Computed values

crystal & symmetry & case & functional & remark & substitution energy [eV] \\
\hline
tetragonal ordered YTe$_{0.5}$Se$_{0.5}$ & P4mm & Cl incorporated on the Te sublattice (Cl$_{Te}$), substituted fraction x = 1/8 & SevenNet-0 (machine-learned potential) & - & 0.03 \\
monoclinic Ni$_{2}$CoMgN & P2/m & C incorporated on the N sublattice (C$_{N}$), substituted fraction x = 1/6 & HSE06 hybrid DFT & doubtful: it includes the strain energy of another functional's geometry & 0.85 \\